Computed values

r2SCAN-L predicts that Pd₂Sn (P-62m, hexagonal) (remark: doubtful: it includes the strain energy of another functional's geometry) has a formation energy from the elements of -0.5 eV per atom.
HSE predicts that Ba(La) (6-fold site) in La₃Al₄Si₆ (P-3m1, trigonal) (sublattice concentration 1/12) has a near-Fermi-level density of states (DOS, window half-width ≈ 0.4 eV) of 0.273 states/eV per atom.
GGA-PBEsol predicts that P substituting for S in PdS (P-3m1) (under +2% of biaxial strain in the (0001) plane, 1 in 18) has a lattice constant a of 3.658 angstrom, a cell length c of 5.539 angstrom, a ⟨d⟩ from the doped site to its 6 NNs of 2.333 angstrom and a relative change in mean atomic volume of 0.075 %.
r²SCAN gives the (010) surface of Cs2Cd2OSe2 (C2/m) (10.8 Å film) a valence band maximum below the vacuum level of 4.6 eV.
r²SCAN predicts that neutral Tl(Na) (site 2 of 2) in Na₂AgTlF₆ (R3, rhombohedral) (30-atom simulation cell) has an average displacement of first-nearest-neighbor atoms away from the defect site of 0.315 angstrom and a maximum host-atom displacement of 0.555 angstrom.
HSE predicts that Hg(Al) in AlB₄N₅ (I-4, tetragonal) (sublattice concentration 1/4) has a calculated max. energy gap near E_F of 4.408 eV, a calculated gap between the highest occupied and lowest unoccupied levels of 0.000 eV, a M_tot per cell of 1 Bohr magnetons and a largest on-site spin moment of 0.149 Bohr magnetons.
PET-OMAD-S (machine-learned potential) predicts that a neutral B interstitial in AlB7P6As2 (P3m1) (48-atom cell, from the pure elements) has a defect formation enthalpy ΔH_f of 1.0 eV.
PET-OMat-S (machine-learned potential) predicts that VZnHgGa (Pmmm) has a bulk modulus B of 109 GPa.
AM05 gives a (110)-oriented surface of cubic Cs₂AgFeCl₆ (d_slab = 7.1 Å) (remark: not the ground state) a valence band maximum below the vacuum level of 5.7 eV.
optB88-vdW predicts that Ti₄CuAl₃ (R3m, rhombohedral) has a near-Fermi-level density of states (DOS, window half-width ≈ 0.2 eV) of 0.819 states/eV per atom.
MACE-MPA-0+D3(BJ) (machine-learned potential) predicts that 3R-WSe₂ has an isotropic shear modulus μ (Hill approximation) of 42.00 GPa, a Young's modulus E in the Hill approximation of 103.3 GPa, an elastic stiffness constant C11 of 197.7 GPa, an elastic stiffness constant C12 of 33.22 GPa, an elastic stiffness constant C13 of 20.02 GPa and an elastic stiffness constant C33 of 82.72 GPa. Measurements on WSe2 (P63/mmc) find a Young's modulus of 258.6 GPa (monolayer).
HSE predicts that Zr(La) in LaYPt₂ (Amm2, orthorhombic) (sublattice concentration 1/6) has a near-Fermi-level density of states (DOS, window half-width ≈ 0.4 eV) of 0.553 states/eV per atom.
rVV10 predicts that In(Mo) (site 3 of 3) in WMo₃Se₄Te₄ (Pmm2, orthorhombic) (sublattice concentration 1/6) (remark: doubtful: the moment doesn't fit the electron count, so bands are partly filled on this k-mesh) has a M_tot per cell of 0.635 Bohr magnetons and a largest on-site spin moment of 0.145 Bohr magnetons.
r²SCAN gives a (010)-oriented surface of Ta₃W₂Mo₃ (Immm, orthorhombic) (d_slab = 9.0 Å) a surface energy per unit area of 3.1 J/m2.
optB88-vdW predicts that a (001)-oriented surface of SrBiAs (Cmcm, orthorhombic) (d_slab = 10.8 Å) has a WF of 3.8 eV.
rVV10 gives Sn(Sb) (site 1 of 4) in Ge₂Sb₄Se₃Te₅ (R3m, rhombohedral) (8.33% Sn doping) a lattice constant a of 4.250 angstrom, a cell length c of 82.25 angstrom, a ⟨d⟩ from the doped site to its 6 NNs of 3.161 angstrom and a relative change in mean atomic volume of -0.017 %.
GGA-PBEsol gives a (10-10)-oriented surface of InBiSe₂ (R-3m, rhombohedral) (d_slab = 11.0 Å) a valence band maximum below the vacuum level of 4.5 eV.
DFT-LDA gives a (10-10)-oriented surface of TiCoGe (P6₃mc, hexagonal) (d_slab = 13.7 Å) a near-Fermi-level density of states (DOS, window half-width ≈ 0.2 eV) of 1.030 states/eV per atom.
GGA-PBEsol predicts that ScNb2B4 (Immm) has a lowest zone-center optical phonon frequency (negative if imaginary) of 192.7 cm^-1.
HSE12s+SOC gives a (11-20)-oriented surface of InAl₄N₂P₃ (R3m, rhombohedral) (d_slab = 3.6 Å) an electron affinity (EA) of 3.4 eV.
r2SCANh predicts that a neutral As-on-Ga antisite (next to 2 As and 2 P) in Ga4NPAs2 (Amm2) (32-atom cell) has a calculated max. energy gap near E_F of 0.760 eV and a calculated gap between the highest occupied and lowest unoccupied levels of 0.760 eV.
GGA-PBEsol predicts that Sc(Ta) in body-centered cubic Ta (sublattice concentration 1/32) has a substitution energy of 0.8 eV.
r²SCAN predicts that S substituting for Br in a sheet of RhBr3 (1 in 24) (remark: doubtful) has an electron affinity (EA) of 5.4 eV.
DFT-LDA gives Pt substituting for Co in MgZrIrCo (F-43m) (1 in 8) (remark: doubtful: it includes the strain energy of another functional's geometry) a substitution energy of -0.9 eV.
HISS gives a (101)-oriented surface of YRh₂Zn₂ (P4/mbm, tetragonal) (d_slab = 11.2 Å) (remark: doubtful: it includes the strain energy of another functional's geometry) a surface energy per unit area of 1.1 J/m2.
GGA-PBEsol gives Sc4N2O3 (C2/m) (remark: doubtful) a harmonic average of the effective mass of holes over crystal directions of 3.257 m_0.
HSE predicts that neutral V(Mg) (site 1 of 4) in Ba₃SrMg₈ (P3m1, trigonal) (36 atoms per supercell, pure elements as reference) (remark: doubtful: it includes the strain energy of another functional's geometry) has a defect formation enthalpy ΔH_f of 1.0 eV.
HSE gives a (100)-oriented surface of FrNa₂AsS₄ (I-42m, tetragonal) (d_slab = 14.4 Å) an electron affinity (EA) of 3.1 eV.
HSE gives Pb substituting for In in Ca5In (P4/mmm) (1 in 4) a near-Fermi-level density of states (DOS, window half-width ≈ 0.4 eV) of 0.686 states/eV per atom.
r²SCAN predicts that Au₄InBi (Cmcm, orthorhombic) (remark: doubtful) has a near-Fermi-level density of states (DOS, window half-width ≈ 0.4 eV) of 0.373 states/eV per atom.
HISS predicts that Sc3Ga2N5 (Immm) has a calculated direct band gap of 2.768 eV.
GGA-PBEsol gives a (100)-oriented surface of Au₄Ag₃In₂ (C2/m, monoclinic) (d_slab = 8.8 Å) a surface energy per unit area of 1.0 J/m2.